When Si at the site of an aluminum dangling bond with three N neighbours, near the interface of Si3N4 grown on the polar faces of Al0.25Ga0.75N (cation-polar (0001) Al0.25Ga0.75N/Si3N4 interface #1, site 0.7 Å into Al0.25Ga0.75N) is calculated with HISS (remark: one site in one model; the defect moves or rebonds away from this site; the same calculation in HSE06 missed its lab check), the transition level above valence band of Al0.25Ga0.75N (+2/+1) is 2.67 eV.